ZrO2 glass, one triplet O2 molecule, at one cell's bottleneck, in a ring of 5 Zr and 5 O atoms, centred 1.09 Å from the nearest atom of the undisturbed glass, closest contact O to O 2.15 Å by transition-state theory on r2SCAN+rVV10 (remark: not checked against measurements; a learned potential made the glass; bonds of the glass change; the search can miss sites where the gas takes an electron or reacts; for the intact gas, which may also react with the glass; the gas is partly an ion, which semilocal DFT favours; some of the gas's spin passes to the glass; one of the path's saddles is unconfirmed, so the barrier may be too low; a lower path may be missing; uncertain by an order of magnitude or more; a real film may be far more permeable) => cell-specific log10 permeability (mol/(m s Pa), dilute gas, T = 25 °C) -102.4, cell-specific log10 permeability (mol/(m s Pa), dilute gas, T = 200 °C) -70.4, cell-specific log10 permeability (mol/(m s Pa), dilute gas, T = 400 °C) -54.2
Al3O3N glass, one Ne atom, at one cell's bottleneck, in a ring of 5 Al, 1 N and 4 O atoms, centred 1.07 Å from the nearest atom of the undisturbed glass, closest contact Ne to Al 2.10 Å by transition-state theory on r2SCAN+rVV10 (remark: not checked against measurements; a learned potential made the glass; bonds of the glass change; uncertain by an order of magnitude or more; a real film may be far more permeable) => cell-specific log10 permeability (mol/(m s Pa), dilute gas, T = 25 °C) -65.5, cell-specific log10 permeability (mol/(m s Pa), dilute gas, T = 200 °C) -46.4, cell-specific log10 permeability (mol/(m s Pa), dilute gas, T = 400 °C) -36.7